First-principles data

the gas-phase ligand exchange Hf(N(CH3)2)3Cp + BH3 → HfH(N(CH3)2)2Cp + BH2N(CH3)2 was studied in ωB97X-D3(BJ), where its entropy of the singlet transition state for step 2 of 2 relative to the separated reactants at 298 K and 1 bar equals -185.7 J/(mol K) and its zero-point correction to the barrier measured from the separated reactants for step 2 of 2 on the singlet pathway equals 21.1 kJ mol⁻¹. One Kr atom in non-crystalline TiSi2O6 (at one cell's bottleneck, in a ring of 3 Ti, 4 Si and 7 O atoms, centred 2.19 Å from the nearest atom of the undisturbed glass, closest contact Kr to O 2.66 Å) was studied in r2SCAN on r2SCAN+rVV10 geometries (remark: not checked against measurements; a learned potential made the glass; counted from a lower form of the glass), where its migration barrier from the lowest-energy site to the highest saddle point on the most favorable path through the glass equals 1.94 eV. scission of surface-bound HCOOH into surface-bound HCO and OH on Ru(0001) predosed with O to 5.9 atoms/nm² (cell cross-section 1.02 nm^2) was studied in harmonic transition-state theory on r2SCAN+rVV10//rev-vdW-DF2 (remark: the same calculation in rev-vdW-DF2 missed its lab check on clean surfaces' barriers; the barrier may be too high, as the path starts above the reactants' lowest state; any barrier to entering the layer is left out), where its base-10 logarithm of the reaction probability per incident gas molecule at 300 °C, if not blocked by the layer equals -1.8. The band of the O-H stretch of weakly hydrogen-bonded OH bonded to Hf (2 modes per cell) at the reacting site after the step Mo(CO)6 → Mo(CO)5* + CO on hydroxylated m-HfO2(-111) surface (OH coverage: 2.3 nm⁻² terminal, 2.3 nm⁻² bridging) (supercell cross-section 1.3 nm²) was studied in rev-vdW-DF2 (remark: not checked against measurements; the product may have lower forms), where its integrated IR absorption intensity per cell, polarised along the surface normal equals 16 km/mol. The recoil ejection of MoCl from the surface of monolayer of MoS2, then modified (S replaced by Cl: 8.6 per nm²) (kick along the outward normal to the group MoCl as a whole with ligands that it shared with its neighbours, which has 3 Mo-S, 2 Mo-Cl and 2 Cl-Mo bonds to the surface and whose Mo lies 1.97 Å below the highest atom, 1.40 nm² cell at 0 K) was studied in r2SCAN molecular dynamics (remark: not checked against measurements; it probably has to squeeze past another atom; the threshold for a recoil of one of its atoms alone could be quite different), where its threshold recoil energy at which the Mo leaves as MoCl2 equals 12.5 eV. An In atom (neighbours O at 2.13, 2.19, 2.20, 2.23 and 2.26 Å; H at 1.95 Å; nearest metal Zn at 3.07 Å; 1.95 Å from the defect) at an O vacancy holding one H (charge -1; as H on metal; the missing O was bonded to 3 In; nearest metals In at 2.1 Å, In at 2.2 Å, In at 2.3 Å, Zn at 3.1 Å and Zn at 3.2 Å) in non-crystalline In-Zn oxide of metal composition In:Zn = 1:1 was studied in LAK on r2SCAN geometries (remark: such values missed their lab check, which had only other elements; a learned potential made the glass; it may ionize in a larger cell; metals trap two of the electrons, and in HSE06 such forms are almost never as stable as charge +1), where its quadrupole coupling constant C_Q of ¹¹⁵In equals -132 MHz and its η_Q equals 0.62. A C atom (in C3H7AlO; bonded to H, O and 2 C) of the adsorbed product of the step O-H* + O-AlMe(OiPr)* → (O)2Al(OiPr)* + CH4 (earlier: AlMe2(OiPr) monomer binds at O-H and loses Me as CH4) on hydroxylated α-Al2O3(0001) surface with 15.3 bridging OH groups per nm² (θ = 0.73 nm⁻²) was studied in r2SCAN+rVV10 (remark: the product may have lower forms), where its shortest C–C bond length equals 1.52 Å and its longest C–C bond equals 1.53 Å. Within PBEsol, diffusion of the pair of substitutional Ge and a vacancy on Ni sites along the Σ5 (310)[001] symmetric tilt grain boundary in CsCl-type NiAl (remark: not checked against measurements; a lower path may exist) is found to have a ΔE_m ([001]) of 1.19 eV. the gas-phase protolysis Si(CH3)4 + CH3C(O)OH → Si(CH3)3(OC(CH3)(O)) + CH4 was studied in PW6B95-D3(BJ)//ωB97X-D3(BJ), where its molar reaction enthalpy Δ_rH at T = 298 K equals -110.2 kJ mol⁻¹. Within HSE06, N replacing O near the interface of an amorphous HfO2 layer on amorphous In2O3 (in the amorphous In2O3, 2.3 Å away from interface 1) (remark: one site in one model; a metastable level; the glass itself may hold the carrier; includes a wider rearrangement of the stack; an unsure charge correction; its depth differs with its charge; this method missed its lab check) is found to have a trap energy E_T − E_V for the +7/+6 transition, with respect to the a-In2O3 valence band of 1.26 eV. Within r²SCAN, the 13 O atoms (those within 4 Å of the defect) at an O vacancy (charge 0; the missing O was bonded to 4 In; nearest metals In at 2.0 Å, In at 2.1 Å, In at 2.5 Å, In at 2.7 Å and Ga at 3.4 Å) in amorphous InGaZnO_x (In/Ga/Zn molar ratio 4/1/1) (remark: not checked against measurements; a learned potential made the glass) is found to have a site-averaged initial-state O 1s CLBE shift relative to the same sites without the defect of 0.10 eV. An O atom (neighbours Ga at 1.81 Å (which has 4 O), Ga at 1.85 Å (4 O), In at 2.52 Å (6 O); 2.66 Å from the defect) at interstitial H (charge -1; as H on metal; nearest metals Zn at 1.6 Å, Ga at 2.2 Å, Ga at 2.6 Å, Ga at 3.0 Å and Zn at 3.1 Å) in amorphous InGaZnO_x (In/Ga/Zn molar ratio 1/1/4) was studied in LAK on r2SCAN geometries (remark: such values missed their lab check; a learned potential made the glass; usually not the lowest form at this charge; includes a lasting rearrangement of the glass), where its NQCC C_Q for ¹⁷O equals 3.91 MHz and its η_Q equals 0.64. Within BEEF-vdW on rescaled rev-vdW-DF2 geometries, a substitutional S impurity at a lattice site 2.2 Å beneath the (0001) surface of Ti (remark: the same calculation in rev-vdW-DF2 missed its lab check on pure metals; magnetic, but relaxed without spin; a whole plane shifted sideways, so it may depend on the slab's size) is found to have an E_sub (S from H2S(g) − H2(g), Ti to Ti(s)) of -1.40 eV and an impurity segregation energy, E(this site) − E(same site type 4.5 Å deep) of -0.34 eV. perovskite CaTiO3 with 1 In for Ti and 1 Nb for Ti in 8 formula units (lowest arrangement found, stress-free, space group P1, pseudocubic axes a ≤ b ≤ c) was studied in LDA (remark: the same calculation in PBEsol on the r2SCAN+rVV10 structure missed its lab check), where its high-frequency dielectric constant along a equals 5.81, its ε_∞ (E ∥ b) equals 5.81 and its ε_∞ along c equals 5.77. Within RPBE at r2SCAN's lattice, a complex of vanadium at the silicon position and a carbon antisite on the silicon site in 4H-SiC (4H polytype, charge 0, C1 symmetry, local vibrational mode: the highest of 6, mostly of atoms other than the defect's C, in a phonon gap) (remark: its lab check passed, but had no case like this) is found to have a harmonic wavenumber for a supercell of 96 lattice sites with single-k-point sampling of 718 cm^-1. Within HSE06-D3(BJ)//r2SCAN+rVV10, the reaction N-H* + N-Al(NH2)2* → (N)2Al(NH2)* + NH3 (condensation; following N-H* + AlMe3 → N-AlMe2* + CH4 and then N-AlMe2* + NH3 → N-AlMe(NH2)* + CH4 and then N-AlMe(NH2)* + NH3 → N-Al(NH2)2* + CH4; the grafted Al is bonded to one N and one NH2 of the surface) on (10-10) face of AlN with all outermost Al singly NH2-terminated and all outermost N singly H-terminated (slab area 0.93 nm² per cell) is found to have a theoretical E_LUMO − E_HOMO of the thin slab before the step (surface states counted) of 4.83 eV, a vacuum-referenced highest occupied level of the unreacted slab of -5.73 eV, a slab LUMO energy relative to vacuum before the reaction step of -0.90 eV and a theoretical gap between the highest occupied and lowest unoccupied levels of the thin slab at the transition state (surface states included) of 4.64 eV.